DFT results

Co₅O₈ (C2/m, no. 12)
functional: r²SCAN+U
largest atomic moment: 2.62 μB